When an O atom (neighbours Ga at 1.85 Å (which has 4 O), Zn at 2.07 Å (5 O), In at 2.09 Å (5 O); 2.43 Å from the defect) at an O vacancy (charge +2; the missing O was bonded to 1 In and 2 Ga; nearest metals Ga at 2.4 Å, In at 2.5 Å, Ga at 2.5 Å, Zn at 2.9 Å and Zn at 3.3 Å) in amorphous In-Ga-Zn oxide (In:Ga:Zn = 1:3:2) (1 eV broadening, energy scale calibrated to ZnO's measured peak) is calculated with r²SCAN with a full core hole (remark: not checked against measurements; a learned potential made the glass), the peak cross-section of the O K-edge absorption (1st of 3 peaks) is 1.02 Mb, the peak cross-section of the O K-edge absorption (2nd of 3 peaks) is 1.02 Mb and the peak cross-section of the O K-edge absorption (3rd of 3 peaks) is 0.63 Mb. When an O atom (of a hydroxyl; neighbours Ga at 1.98 Å (which has 5 O), Zn at 1.98 Å (4 O), Zn at 2.00 Å (4 O); H at 1.019 Å; 1.02 Å from the defect) at interstitial H (charge +1; as a hydroxyl; nearest metals Zn at 2.3 Å, Ga at 2.3 Å, Zn at 2.4 Å, Ga at 2.6 Å and Ga at 2.6 Å) in Ga-Zn-O in the amorphous phase (Ga:Zn at. ratio 1:1) (broadening of 1 eV, energy axis shifted so the ZnO peak matches experiment) is calculated with LAK with a full core hole on r²SCAN geometries (remark: not checked against measurements; a learned potential made the glass), the peak cross-section of the O K-edge absorption (the only peak) is 1.77 Mb. When an O atom (neighbours Ga at 1.90 Å (which has 5 O), In at 2.03 Å (4 O), In at 2.04 Å (5 O)) in In-Ga-O in the amorphous phase (In:Ga at. ratio 2:1) (sample 1, generated by quenching, no defect introduced, smeared by 1 eV, energy axis anchored to the peak position measured for ZnO) is calculated with LAK with a full core hole on r²SCAN geometries (remark: not checked against measurements; a learned potential made the glass), the peak cross-section of the O K-edge absorption (1st of 5 peaks) is 0.93 Mb, the peak cross-section of the O K-edge absorption (2nd of 5 peaks) is 0.65 Mb, the peak cross-section of the O K-edge absorption (3rd of 5 peaks) is 0.80 Mb, the peak cross-section of the O K-edge absorption (4th of 5 peaks) is 0.43 Mb and the peak cross-section of the O K-edge absorption (5th of 5 peaks) is 0.48 Mb. When an O atom (of a hydroxyl; neighbours Ga at 1.87 Å (which has 4 O), Ga at 2.15 Å (5 O), In at 2.34 Å (6 O); H at 0.995 Å; 1.0 Å from the defect) at interstitial H (charge +1; as a hydroxyl; nearest metals Ga at 2.2 Å, Zn at 2.4 Å, Ga at 2.7 Å, In at 2.8 Å and In at 2.9 Å) in amorphous In-Ga-Zn oxide (In:Ga:Zn = 1:4:1) (1 eV broadening, energy scale calibrated to ZnO's measured peak) is calculated with r²SCAN with half a core hole (remark: not checked against measurements; a learned potential made the glass), the peak cross-section of the O K-edge absorption (1st of 4 peaks) is 0.99 Mb, the peak cross-section of the O K-edge absorption (2nd of 4 peaks) is 1.21 Mb, the peak cross-section of the O K-edge absorption (3rd of 4 peaks) is 1.20 Mb and the peak cross-section of the O K-edge absorption (4th of 4 peaks) is 0.70 Mb.